First-principles data

ikunolite (Bi₄S₃), P_S defect (6-fold site), substituted fraction x = 1/12 | r²SCAN (remark: doubtful: it includes the strain energy of another functional's geometry) | substitution energy E_sub: 0.98 eV
ScInTe₃ (Cc, monoclinic), Lu_Sc defect, substituted fraction x = 1/6 | HSE06 (remark: doubtful: it includes the strain energy of another functional's geometry) | substitution energy E_sub: -0.25 eV